Computed values

r2SCAN+rVV10 gives CsLi2Cl3 (I4/mmm) a net spin moment of 0.00 μB/atom.
HSE (33% exact exchange) defect energies in mass action predicts that a crystal of GaSb with zinc doping of 10^20.25 per cm³, thermally annealed at 450 °C following 700 °C growth at anion share 0.58 under hydrogen at 10^−1 bar has a log₁₀(p/cm⁻³) of 20.25, a solid solubility as log10(atoms/cm³) of 20.54 and a μ − μ_sat of -0.204 eV.
PBE gives a (111)-oriented surface of RbPt2 (Fd-3m, #227) (different surface termination) a surface energy of 0.54 J m⁻².
r²SCAN predicts that AcTlGe (Imma) has a volumetric mass density of 9.41 g cm⁻³, an energy above the convex hull of competing phases of 100 meV/atom, an E_coh of 3.69 eV/atom and a D(EF) of 0.26 per eV per atom.
r²SCAN predicts that CeThAsTe2 (Cmcm, #63) (remark: the magnetic order is undecided) has a net spin moment of 0.00 μB/atom.
Quantum ESPRESSO (PBE, charged gate) gives CN|Si1Ge1Si1|H at +0.5% strain with 25×10¹² holes per cm² a Stark shift ΔEg of -4 meV, a gate voltage of -6.07 V and a gate-stack CET of 1.78 nm.
r²SCAN predicts that a (103)-oriented surface of SrNi2Si2 (I4/mmm, #139) (NSP calculation) has a vacuum work function of 3.34 eV.
r²SCAN predicts that SmRu2Be2 (I4/mmm, #139) has a volumetric mass density of 8.10 g cm⁻³, an energy above the convex hull of competing phases of 224 meV/atom and a D(EF) of 0.76 per eV per atom.
r2SCAN+rVV10 predicts that a (100)-oriented surface of thallium tetrathiophosphate (I-43m, #217) has an ionization potential (semilocal DFT) of 5.98 eV and an E_vac − E_CBM (semilocal DFT) of 3.95 eV.
Our DFT code (PBE, five facets) gives L12-structured Ir3V with the V-richness parameter set to 0.7 an average surface energy γ_avg of 2.70 J m⁻², an area fraction of {100} facets of 13.4 %, a dominant-facet area fraction of 57.4 % and a work function spread of 323 meV.
r²SCAN predicts that NiBe3Al2 (R-3m, #166) has an atomic volume of 10.4 Å3/atom.
diode avalanche simulation with ionisation coefficients from HSE06-matched PBE bands and PBE phonons gives a 1.42 µm, 1×10¹⁵ cm⁻³ doped AlGaAsP layer a VBR of 69.2 V.
Our DFT code (PBEsol) predicts that Si: the Si(001) surface with 3 Si added, structure 57a1d9 has a total energy change from the initial state of 1.14 eV.
r²SCAN predicts that LiPdH (P4/mmm) has an atomic volume of 10.1 Å3/atom.
r2SCAN+rVV10 gives Ca2BeF6 (C2/c, #15) a computed band-gap energy of 8.36 eV.
r2SCAN+rVV10 predicts that NiRhP (P4/nmm, #129) has an atomic volume of 11.8 Å3/atom.
r²SCAN gives KAc4AsTe4 (R-3m, #166) an atomic volume of 38.1 Å3/atom.
HSE06 predicts that ZnGa2Br4 (Fddd, #70) has a computed band-gap energy of 3.57 eV.
r2SCAN+rVV10 predicts that LiLaTe2 (I4_1/amd, #141) has a computed band-gap energy of 1.51 eV.
G0W0@r2SCAN predicts that Bi2ScO4Cl (P4/mmm, #123) (start: r²SCAN) has a minimum direct G0W0 band gap (r2SCAN starting point) of 3.21 eV and a difference between the direct and fundamental band gaps (G0W0 from r2SCAN) of 0.12 eV.
r²SCAN predicts that NiGaSb (R-3m, #166) has a formation energy from the elements of -0.19 eV/atom.
PBEsol, harmonic gives CaPt (Pm-3m) a softest optical mode frequency at q = 0 in GGA-PBEsol (negative if unstable) of 175 cm^-1, a highest zone-centre vibrational frequency in PBEsol neglecting LO–TO splitting of 175 cm^-1, a lowest phonon frequency at cell-doubling q-points (PBEsol, negative if imaginary) of 32 cm^-1, a most negative phonon frequency (PBEsol, 0 if no imaginary modes) of 0 cm^-1, a PBEsol highest phonon frequency ω_max of 259 cm^-1 and an average phonon frequency (PBEsol) of 128 cm^-1.
r²SCAN predicts that Ag2HgO2 (P4_32_12, #96) has a computed band-gap energy of 0.69 eV.
r²SCAN predicts that LaTh2SbO4 (P4/mmm, #123) has a volumetric mass density of 8.63 g cm⁻³, an energy above the convex hull of competing phases of 99 meV/atom and an E_coh of 7.15 eV/atom.